DFT results

gaseous C4H7N (SMILES C1=NCCC1) / ωB97M-V//ωB97X-D3(BJ) (remark: not checked against measurements) / IP_ad 9.13 eV
gaseous CH3CF2CH3, name: 2,2-difluoropropane / r2SCAN-D4//ωB97X-D3(BJ) / IP_ad 10.75 eV
gaseous AsF5, name: arsenic pentafluoride / PBE0-D3(BJ)//ωB97X-D3(BJ) (remark: not checked against measurements) / adiabatic IP (cation fragments into a weakly bound complex) 13.51 eV / vertical electron affinity EA_v 0.75 eV / adiabatic electron affinity E_ea 2.73 eV / vertical detachment energy (VDE) of the anion 4.47 eV
gaseous PdI, name: palladium monoiodide / B2GP-PLYP-D3(BJ)//ωB97X-D3(BJ) (remark: not checked against measurements; includes a large, rough spin-orbit shift; a ground state's spin is unsure) / IP_ad 8.68 eV
gaseous CH3NC(CH3)CHC(CH3)NCH2 / ωB97M-V//ωB97X-D3(BJ) (remark: not checked against measurements) / IP_ad 7.43 eV
gaseous CoCl(OH2), name: aquachlorocobalt / ωB97M-V//ωB97X-D3(BJ) (remark: not checked against measurements) / IP_ad 7.57 eV
gaseous MnOCl, name: chlorooxomanganese / CCSD(T)//ωB97X-D3(BJ) (remark: not checked against measurements; a ground state's spin is unsure) / adiabatic ionization potential with rearrangement of the cation 9.97 eV
gaseous AlH(iBu), name: hydrido(isobutyl)aluminium / ωB97M-V//ωB97X-D3(BJ) / IP_ad 5.98 eV
gaseous Co(tBu-dad), name: (1,4-di-tert-butyl-1,4-diazabutadiene)cobalt / B2GP-PLYP-D3(BJ)//ωB97X-D3(BJ) (remark: not checked against measurements; a ground state's spin is unsure) / IP_ad 5.19 eV / adiabatic electron affinity E_ea 0.63 eV / vertical detachment energy (VDE) of the anion 0.77 eV
gaseous CF3CFC(O)CF2CF3 / ωB97M-V//ωB97X-D3(BJ) (remark: not checked against measurements) / adiabatic ionization potential with rearrangement of the cation 9.65 eV
gaseous AlMe2(NMe2), name: (dimethylamido)dimethylaluminium / ωB97M-V//ωB97X-D3(BJ) (remark: not checked against measurements) / IP_ad 7.70 eV
gaseous Mo(CNMe), name: (methyl isocyanide)molybdenum / r2SCAN-D4//ωB97X-D3(BJ) (remark: not checked against measurements; a ground state's spin is unsure) / IP_ad 5.63 eV / vertical electron affinity EA_v 0.58 eV / adiabatic electron affinity E_ea 0.64 eV